First-principles data

## bare (010) face of beta-phase Ga$_{2}$O$_{3}$, reaction Ga* + NbCl5(g) → [1 Nb in Ga's place, with 2 Cl adsorbed]* + GaCl3(g) at a top Ga atom (originally bonded to 3 O), periodic surface cell, 1.37 nm² in area
r²SCAN+rVV10 results
remark: not checked against measurements; the surface is metastable, as it has a lower form
reaction energy of the conversion: -4.35 eV

## aluminum antimonide (F$\bar{4}$3m), H$_\text{Sb}$, defect charge -2, off-center H resembling an interstitial next to a vacancy, scattering by free carriers excluded, 1e20 defects per cm³
r²SCAN + T-matrix and Boltzmann transport results
remark: this method missed its lab check on dopants that give free carriers; the defect's scattering is probably a little low; rough, as an atom is too loosely held to be harmonic
lattice thermal conductivity at 300 K (with only the defect's force-constant change): 8.51 W/(m K)

## an isolated pair of neutral Ti and Cs atoms, lowest electronic state found, head-on collision, by centre-of-mass energy
scalar-relativistic r²SCAN results
remark: not checked against measurements
distance of closest approach (at 300 eV): 0.876 Å
distance of closest approach (at 1000 eV): 0.615 Å
distance of closest approach (at 3000 eV): 0.4319 Å

## a free-standing (011) film of 8 cation layers cut from polar orthorhombic (Pca21) ZrO2, polar axis c, at -1.5% biaxial strain, with 1 × (OH⁻ added on the positive face and H⁺ added on the negative face) per 37 Å² cell
r²SCAN+rVV10 results
remark: not checked against measurements
mean bond length of O bound to 2 cations (at the polarization's positive face): 1.98 Å
mean Bader charge of O bound to 2 cations (at the polarization's positive face): -1.26 e
mean bond length of O bound to 3 cations (at the polarization's positive face): 2.10 Å
mean Bader charge of O bound to 3 cations (at the polarization's positive face): -1.30 e
mean bond length of OH bound to 1 cation (at the polarization's positive face): 1.94 Å
mean Bader charge of OH bound to 1 cation (at the polarization's positive face): -0.64 e